Computed values

Task: estimate the DFT-PBE result for ScTaO4 (space group I4_1md, No. 109).
Answer: unit cell dimension a 6.795 Å, cell length c 6.327 Å, mass per unit volume 6.591 g/cc and average nearest-neighbour interatomic distance 1.998 Å

Q: What does DFT-PBEsol give for Ge3Si (space group P63mc)?
A: The unit cell dimension a is 3.966 Å, the cell length c is 13.01 Å, the mass per unit volume is 4.610 g/cc, the average nearest-neighbour interatomic distance is 2.426 Å, the shortest Si–neighbor distance in the first coordination shell is 2.420 Å and the longest Si bond length in the first coordination shell is 2.422 Å.

Q: What does DFT-PBEsol give for Ta5Ge3 (space group I4/mcm, No. 140)?
A: The unit cell dimension a is 6.601 Å, the cell length c is 11.97 Å, the mass per unit volume is 14.30 g/cc, the average nearest-neighbour interatomic distance is 2.621 Å, the shortest Ge–neighbor distance in the first coordination shell is 2.544 Å and the longest Ge bond length in the first coordination shell is 2.993 Å.
As measured, Ta5Ge3 (I4/mcm) has a = 6.6, c = 12.01 Å (α, tetragonal).

Q: What does DFT (r2SCAN) give for Zr2TaNbSi4 (space group P2/m) (-2% biaxial strain in the (100) plane)?
A: The unit cell dimension a is 6.570 Å, the b is 3.636 Å, the cell length c is 6.329 Å, the mass per unit volume is 6.585 g/cc, the average nearest-neighbour interatomic distance is 2.593 Å and the shortest Si–neighbor distance in the first coordination shell is 2.569 Å.

Task: estimate the DFT-PBEsol result for rock-salt NaI (-4.5% uniaxial strain along [111]).
Answer: unit cell dimension a 6.371 Å, mass per unit volume 3.859 g/cc, average nearest-neighbour interatomic distance 3.186 Å, shortest I–neighbor distance in the first coordination shell 3.186 Å, longest I bond length in the first coordination shell 3.186 Å and average transverse strain 1.581 %
Experiment gives unstrained NaI (NaCl type, Fm-3m) a density of 3.667 g/cm³ (293 K, X-ray). Experiment gives unstrained NaI (rock-salt (B1), Fm-3m) a = 6.46 Å (298 K).

Task: estimate the PBE+D3(BJ) result for Ga2B4N5As (space group P3m1, No. 156) (at 1 GPa).
Answer: unit cell dimension a 2.578 Å, cell length c 21.95 Å, mass per unit volume 4.306 g/cc, average nearest-neighbour interatomic distance 1.719 Å, shortest B–neighbor distance in the first coordination shell 1.489 Å and longest B bond length in the first coordination shell 1.571 Å

Task: estimate the DFT-PBE result for Sn2GeTe3 (space group P-3m1, No. 164) (+2.4% uniaxial strain along [1-100]).
Answer: unit cell dimension a 4.499 Å, cell length c 10.77 Å, mass per unit volume 6.180 g/cc, average nearest-neighbour interatomic distance 3.114 Å, shortest Te–neighbor distance in the first coordination shell 3.044 Å and longest Te bond length in the first coordination shell 3.203 Å

Task: estimate the DFT (r2SCAN) result for ordered MoGe0.5Si1.5 (space group Amm2, No. 38) (-0.8% uniaxial strain along [100]).
Answer: unit cell dimension a 4.535 Å, b 4.579 Å, cell length c 7.924 Å, mass per unit volume 7.039 g/cc, average nearest-neighbour interatomic distance 2.597 Å and shortest Mo–neighbor distance in the first coordination shell 2.601 Å